DFT results

| Compound | Symmetry | System | Theory | Remark | Result | experimental value |
|---|---|---|---|---|---|---|
| V5Si (100) | Cmmm | slab thickness = 4.1 Å | MVS | - | workfunction 4.69 eV | - |
| Ti3Ru2Pt | P4/mmm | - | PET-OMat-S (machine-learned potential) | - | formation energy per atom -0.74 eV atom⁻¹ | - |
| ordered LuSe0.5S0.5 | P4/mmm | - | PBEsol | - | atomic volume 20.1 Å3/atom | - |
| B1 cadmium(II) oxide | - | Pd at the Cd position (Pd_Cd), on 1 of 16 sublattice sites | r2SCAN+D3(BJ)-ATM | doubtful: the average over energy may be far from the value at the Fermi level itself, and can even change the other way | electronic DOS in a window of about ±0.4 eV centered on the Fermi energy 0.181 states/eV per atom | - |
| UIr2Si2 | I4/mmm | - | HSE06 | - | electronic DOS in a window of about ±0.4 eV centered on the Fermi energy 0.236 states/eV per atom; largest on-site spin moment 2.269 Bohr magnetons | UIr2Si2 (CaBe2Ge2 type, P4/nmm): ordered moment 0.1 μB (for U, neutron diffraction) |
| Sr2Sc2Bi2S (100) | I4/mmm | slab thickness = 7.3 Å | r2SCAN | - | workfunction 3.01 eV | - |
| Nb2IrCo3 | P63/mmc | - | HSE06 | doubtful: it includes the strain energy of another functional's geometry | formation energy per atom 0.13 eV atom⁻¹ | - |
| Sr3Pt4Al4 | I-42m | neutral Pt antisite on the Al site (Pt_Al), 33-atom supercell | HSE06 | - | electronic DOS in a window of about ±0.4 eV centered on the Fermi energy 0.356 states/eV per atom | - |
| ordered In0.25Ga0.75As0.25Sb0.75 | Pmm2 | neutral Ga-site vacancy (V_Ga) (site 2 of 3), relative to the pure elements, supercell of 32 atoms | LDA | doubtful: it includes the strain energy of another functional's geometry | ΔE_f 2.09 eV | - |
| Pd2In3 | P-3m1 | Sn at the Pd position (Sn_Pd), doped with 8.33% tin | r2SCAN | - | a 4.622 Å; unit-cell edge length c 5.559 Å; average distance from the dopant site to its 11 nearest neighbors 3.010 Å; change in cell volume per atom 3.016 % | - |
| Cr2Ag2SbS6 | C2/m | - | SevenNet-l3i5 (machine-learned potential) | - | G_H 11.66 GPa; modulus of elasticity (Hill average) 32.24 GPa; isotropic Poisson ratio (VRH) 0.382; longitudinal wave velocity of the polycrystalline aggregate 3.829 km/s; polycrystalline shear wave velocity 1.673 km/s; elastic Debye temperature θ_D 197.9 K | - |
| Sr2CoPtO6 (100) | I4/m | slab thickness = 7.9 Å | PBEsol | - | E_surf 1.05 J/m^2 | - |